Calculated properties

compound; system; theory; lowest Wiberg bond order from Ge to the ligand's carboxyl O; highest Wiberg bond order from Ge to the ligand's carboxyl O; lowest Wiberg bond order from Ge to hydroxide; highest Wiberg bond order from Ge to hydroxide
aqueous [Ge(C2H3O2)2(OH)3]⁻; "trigonal bipyramidal, singlet, ligand bound by 2 carboxyl O; ligand, in any protonation state: acetate"; ωB97M-V/SMD//B3LYP-D4 with no outer waters; 0.41; 0.49; 0.73; 0.77